Simulation summary

Task: estimate the r²SCAN result for OsNd₃O₇ [#63].
Answer: shear modulus 75.2 GPa, Young's modulus 191 GPa, Poisson ratio 0.27, density 7.91 g/cm³, hydrostatic bulk modulus 134 GPa and universal anisotropy index 0.42

Task: estimate the HSE result for WNb₂S₆ [#12].
Answer: theoretical band gap 0.00 eV

Task: estimate the r²SCAN result for ZnTi₅ [#65].
Answer: log moment slope with log volume 1.63 and hydrostatic bulk modulus 108 GPa

Task: estimate the r²SCAN result for V₄NbHf [#216].
Answer: states at the Fermi level 1.47 per eV per atom

Task: estimate the r²SCAN result for Au₆Pd₅ [#65].
Answer: colour CIELAB (L*) 80, colour CIELAB (a*) 1, colour CIELAB (b*) 5 and colour CIELAB (C*) 5

Q: What does r²SCAN give for Zn₆CaSr₅ [#65]?
A: The wavelength (dip in reflectance) is 690 nm and the reflectance (dip in reflectance) is 56 %.

Task: estimate the r²SCAN result for MoCrGaC [P63mc].
Answer: plasma frequency 2.58 eV, rms Fermi velocity 3.05 ×10⁵ m/s, resistivity times mean free path 23.2 ×10⁻¹⁶ Ω m², lowest plasma frequency 1.05 eV, highest plasma frequency 3.07 eV and resistivity times mean free path along best axis 16.4 ×10⁻¹⁶ Ω m²

Task: estimate the r2SCAN+rVV10 result for Rb2TcI2Br4 [C2/m].
Answer: electron mass (along b) 2.7 m_e, electron mass (along c) 2.8 m_e and electron mass (normal to the bc plane) 13 m_e